Calculated properties

| crystal | space group | system | functional | result | experiment |
|---|---|---|---|---|---|
| alpha-cristobalite gallium phosphate | - | - | r2SCAN meta-GGA | E_f -2.31 eV/atom | GaPO4 (trigonal, P3121): formation enthalpy -1413 kJ/mol |
| triclinic copper chromium oxide Cu5Cr2O10 | P-1, no. 2 | - | r²SCAN+U | theoretical density 4.80 g/cm^3; energy above the convex hull of competing phases 70 meV atom⁻¹ | - |
| (0001) trigonal Cd1 O6 Sb2 surface | P-31m, no. 162 | - | r2SCAN meta-GGA | γ_surf 0.74 J/m² | - |
| LaAgO2 | R-3m | (01-12) surface | r2SCAN meta-GGA | ionization energy 4.80 eV | - |